Computed values

Q: What does r2SCAN give for InPd3Sr3 [#63]?
A: The lightness in the CIE L*a*b* color space is 76, the a* coordinate in CIELAB color space is 1, the color parameter b* is 10 and the chroma (C*_ab) is 10.

Task: estimate the r2SCAN result for Zn6Zr2Y [#191].
Answer: lightness in the CIE L*a*b* color space 74, a* coordinate in CIELAB color space 1, color parameter b* 9 and chroma (C*_ab) 9

Task: estimate the r2SCAN result for Sc4Sb2AsS [#10].
Answer: lightness in the CIE L*a*b* color space 68, a* coordinate in CIELAB color space -1, color parameter b* -4 and chroma (C*_ab) 4

Q: What does r2SCAN give for Mg2Sb [#12]?
A: The lightness in the CIE L*a*b* color space is 73, the a* coordinate in CIELAB color space is 5, the color parameter b* is -6 and the chroma (C*_ab) is 8.

Q: What does r2SCAN+rVV10 give for KYbSe2 [R-3m]?
A: The lightness in the CIE L*a*b* color space is 42, the a* coordinate in CIELAB color space is -1, the color parameter b* is -13 and the chroma (C*_ab) is 13.

Task: estimate the r2SCAN result for Mn4ZrSi2 [#136].
Answer: lightness in the CIE L*a*b* color space 77, a* coordinate in CIELAB color space 0.00, color parameter b* 1 and chroma (C*_ab) 1

Task: estimate the r2SCAN+rVV10 result for Y4SrSe5 [#12].
Answer: lightness in the CIE L*a*b* color space 74, a* coordinate in CIELAB color space 7, color parameter b* 60 and chroma (C*_ab) 61

Q: What does r2SCAN give for AlGa2Zn6 [#2]?
A: The lightness in the CIE L*a*b* color space is 93, the a* coordinate in CIELAB color space is 0.00, the color parameter b* is -1 and the chroma (C*_ab) is 1.

Task: estimate the r2SCAN result for Zn5Ir2Sr [#71].
Answer: lightness in the CIE L*a*b* color space 80, a* coordinate in CIELAB color space -2, color parameter b* 0.00 and chroma (C*_ab) 2

Q: What does r2SCAN give for InHfSc6 [#123]?
A: The lightness in the CIE L*a*b* color space is 77, the a* coordinate in CIELAB color space is 3, the color parameter b* is 5 and the chroma (C*_ab) is 6.

Task: estimate the r2SCAN result for ZnSr2Si [#38].
Answer: lightness in the CIE L*a*b* color space 69, a* coordinate in CIELAB color space 4, color parameter b* 0.00 and chroma (C*_ab) 4

Q: What does r2SCAN+rVV10 give for BiBa4As2 [#122]?
A: The lightness in the CIE L*a*b* color space is 65, the a* coordinate in CIELAB color space is -3, the color parameter b* is 3 and the chroma (C*_ab) is 4.

Task: estimate the r2SCAN result for Pt4HfMg3 [#51].
Answer: lightness in the CIE L*a*b* color space 82, a* coordinate in CIELAB color space 0.00, color parameter b* 4 and chroma (C*_ab) 4

Task: estimate the r2SCAN result for Ga3Pt4MgSr2 [#115].
Answer: lightness in the CIE L*a*b* color space 82, a* coordinate in CIELAB color space -2, color parameter b* 9 and chroma (C*_ab) 9

Q: What does r2SCAN give for CoLuGe2 [#63]?
A: The lightness in the CIE L*a*b* color space is 68, the a* coordinate in CIELAB color space is 4, the color parameter b* is -3 and the chroma (C*_ab) is 5.

Q: What does r2SCAN give for Mn3Ti3SiAs2 [#189]?
A: The lightness in the CIE L*a*b* color space is 78, the a* coordinate in CIELAB color space is 4, the color parameter b* is 7 and the chroma (C*_ab) is 8.

Q: What does r2SCAN give for Ag11La3 [#71]?
A: The lightness in the CIE L*a*b* color space is 83, the a* coordinate in CIELAB color space is -2, the color parameter b* is 10 and the chroma (C*_ab) is 10.

Task: estimate the r2SCAN result for Al7Cu16Ho6 [#225].
Answer: lightness in the CIE L*a*b* color space 80, a* coordinate in CIELAB color space 3, color parameter b* 6 and chroma (C*_ab) 7

Q: What does r2SCAN give for Pd9Zr2Ca [#123]?
A: The lightness in the CIE L*a*b* color space is 83, the a* coordinate in CIELAB color space is -4, the color parameter b* is 1 and the chroma (C*_ab) is 4.

Task: estimate the r2SCAN+rVV10 result for AuBaSb [#194].
Answer: lightness in the CIE L*a*b* color space 76, a* coordinate in CIELAB color space -2, color parameter b* 10 and chroma (C*_ab) 11

Q: What does r2SCAN give for Mg2InN [Cmcm]?
A: The lightness in the CIE L*a*b* color space is 82, the a* coordinate in CIELAB color space is 0.00, the color parameter b* is -1 and the chroma (C*_ab) is 1.

Q: What does r2SCAN give for Cu8Ni4Sc [#139]?
A: The lightness in the CIE L*a*b* color space is 82, the a* coordinate in CIELAB color space is -2, the color parameter b* is 1 and the chroma (C*_ab) is 2.

Q: What does r2SCAN+rVV10 give for Bi2Th3N2 [#12]?
A: The lightness in the CIE L*a*b* color space is 71, the a* coordinate in CIELAB color space is 1, the color parameter b* is -3 and the chroma (C*_ab) is 3.

Task: estimate the r2SCAN result for MoZrSi [#62].
Answer: lightness in the CIE L*a*b* color space 78, a* coordinate in CIELAB color space 0.00, color parameter b* 3 and chroma (C*_ab) 3